Calculated properties

CN2TeZn6 (Pmn21), +2.4% biaxial strain in the (100) plane | DFT-PBE | orientationally averaged effective hole mass (harmonic average) 1.423 m0 | strain energy per atom 4.045 meV atom⁻¹ | ⟨σ∥⟩ (tension positive) 1.380 GPa
BrF3 (Cmc21) | rev-vdW-DF2 | conduction-band effective mass 1.46 m0
BOScTa (P-6m2) | MACE-MPA-0 (machine-learned potential) | C44 126.1 GPa
CuZnF3 (copper zinc fluoride) (Cmcm), at 16 GPa | DFT-PBE (remark: doubtful) | electronic density of states near the Fermi level (within about 0.2 eV) 0.168 states/eV per atom
Mn2Ir4HgGe (manganese iridium mercury germanide) (R-3m), +3% biaxial strain in the (0001) plane | DFT-PBEsol | total magnetic moment per atom 1.0 μB/atom
YInGa2O6 (yttrium indium gallium oxide) (R3) | DFT-PBE | conduction-band effective mass 0.27 m0
Ir3Co5 (Fmm2) | DFT-PBEsol (remark: doubtful) | electronic density of states near the Fermi level (within about 0.2 eV) 1.125 states/eV per atom
ordered Sn0.5Ge0.5O (P4/nmm) | rev-vdW-DF2 | cell parameter a 3.730 angstrom | c lattice constant 9.279 angstrom | density ρ 5.746 g cm⁻³ | average nearest-neighbor distance ⟨dNN⟩ 2.143 angstrom
InAlCdO4 (indium aluminum cadmium oxide) (R3m) | DFT-PBEsol | calculated bandgap 1.0 eV
SnAl2HfO6 (tin aluminum hafnium oxide) (P4/mmm) | HSE06@PBE | calculated bandgap 2.8 eV
SrCaTi2O6 (strontium calcium titanium oxide) (Pmm2) | DFT-r2SCAN (remark: doubtful: it includes the strain energy of another functional's geometry) | formation energy -3.5 eV per atom
tin monotelluride (SnTe), free-standing 2D crystal | RPBE (remark: doubtful: the k-points may have missed a band edge, or a crossing of bands) | calculated minimum direct energy gap 0.721 eV
C5Ge2NbSi6 (R3m) | DFT-PBEsol | volume 13 Å^3/atom
Nb6CP5 (P2/m), at 3 GPa | DFT-PBEsol | volume 15 Å^3/atom
Ba2ZrTiO6 (barium zirconium titanium oxide) (Amm2), +2% biaxial strain in the (001) plane | rigid-ion Morse (force field) (remark: doubtful) | strain energy per atom 11.03 meV atom⁻¹ | ⟨σ∥⟩ (tension positive) 6.206 GPa
CaSnHf2O6 (calcium tin hafnium oxide) (P4/mmm), on the lattice of PbSnHf2O6 | DFT-PBEsol | average nearest-neighbor distance ⟨dNN⟩ 2.211 angstrom | mean distance d_avg of the 12 nearest atoms from the Ca site 2.865 angstrom